When a Ga atom (bonded to 4 O; 3.70 Å from the defect) at an O vacancy (charge 0; the missing O was bonded to 1 Ga and 3 Zn; nearest metals Zn at 1.7 Å, Zn at 1.8 Å, Zn at 1.9 Å, Ga at 3.0 Å and Zn at 3.2 Å) in amorphous Ga-Zn oxide (Ga:Zn = 1:2) is calculated with DFT (r2SCAN) (remark: such values missed their lab check; a learned potential made the glass; includes a lasting rearrangement of the glass), the ⁷¹Ga quadrupolar coupling constant C_Q is 12.1 MHz and the η_Q is 0.89.
When an O atom (neighbours In at 2.08 Å (which has 5 O), In at 2.12 Å (5 O), In at 2.12 Å (5 O); 2.68 Å from the defect) at an O vacancy (charge +2; the missing O was bonded to 3 In; nearest metals In at 2.4 Å, In at 2.6 Å, In at 2.8 Å, In at 2.8 Å and Ga at 2.9 Å) in amorphous In-Ga-O with In:Ga = 3:1 (1 eV broadening, energy scale calibrated to ZnO's measured peak) is calculated with r2SCAN with a full core hole (remark: such values missed their lab check; a learned potential made the glass), the oxygen K-edge photoabsorption onset (defined by σ reaching 0.25 Mb) is 531.14 eV, the centre of gravity of the oxygen K-edge X-ray absorption spectrum over 528–548 eV is 537.99 eV, the energy of the 1st of 4 peaks in the oxygen K-edge X-ray absorption spectrum is 533.4 eV, the energy of the 2nd of 4 maxima in the oxygen K-edge X-ray absorption spectrum is 537.3 eV, the photon energy at the 3rd of 4 O K-edge absorption maxima is 539.6 eV and the X-ray absorption peak energy E_p (O K edge, 4th of 4 peaks) is 544.1 eV.
When Co on Hf's site in HfSiO4 in I41/amd (charge -3, spin 1, about C2v symmetry, nucleus: O with 1 Si at 1.59 Å, 1 Hf at 2.11 Å and 1 Co at 2.27 Å, 2.27 Å from the atom with the most spin, mean of 2 alike) is calculated with hybrid DFT (HSE06), the a_iso(¹⁷O) is -11.1 MHz, the anisotropic ¹⁷O hyperfine coupling constant b (A∥ = a + 2b) is -1.26 MHz, the e²qQ/h for ¹⁷O is -2.82 MHz, the quadrupolar asymmetry parameter η_Q is 0.44, the Voronoi spin population of the atom is 0.010 electrons and the s-projected spin magnetization within the atom's PAW sphere is 0.002 electrons.
When the reaction Ni(CH2CHCH2)2* → Ni(CH2CHCH2)(CH2CHCH)* + H* on Ni-terminated δ-Ni2Si(100) (axes b < a < c) precovered with 2.9 N(CH3)2 per nm² (1.05 nm² cell) is calculated with harmonic transition-state theory on optB88-vdW//rev-vdW-DF2 (remark: the same calculation in rev-vdW-DF2 missed its lab check on clean surfaces' barriers; the layer rearranges into a higher form than its reference, and a lower one may exist; an adsorbed state may be short-lived; may be too fast, as any rise to the separated fragments isn't counted), the log10(k_1/s⁻¹), forward step, T = 200 °C is 4.4, the log10(k_1/s⁻¹), forward step, T = 300 °C is 5.8 and the log10(k_1/s⁻¹), forward step, T = 400 °C is 6.9.